DFT results

* monoclinic zirconia, titanium atom occupying a zirconium lattice site (Ti_Zr), net spin moment: 1 μB for charge -1, 2 μB for charge -2: HISS (remark: such values missed their lab check) vertical photoionization energy for electron emission from charge state -2 1.45 eV
* ordered Hf₀.₅Zr₀.₅O₂ (Pc, #7), yttrium atom occupying a zirconium lattice site (Y_Zr), net spin moment: 2 μB for charge +1, 1 μB for charge 0: hybrid DFT (HSE06) (remark: the same atoms are lower as another defect; the host also self-traps holes; such energies were too low in their lab check) Franck-Condon photoionization energy for hole release from charge +1 1.67 eV
* rutile TiO2 (P42/mnm), Cr on Ti's site, net spin 0 μB at charge +2 and 1 μB at charge +1: hybrid DFT (HSE06) (remark: a lower electronic state was found; depends on the cell's size; the host also self-traps holes; such energies were too low in their lab check) Franck-Condon photoionization energy for hole release from charge +2 1.60 eV
* hexagonal lanthanum oxide, copper atom occupying a lanthanum lattice site (Cu_La), net spin moment: 1 μB for charge +1, 0 μB for charge 0: DFT (r2SCAN) (remark: it has rearranged away from the named sites; the same atoms are lower as another defect; the host also self-traps holes; such energies were too low in their lab check) Franck-Condon photoionization energy for hole release from charge +1 0.68 eV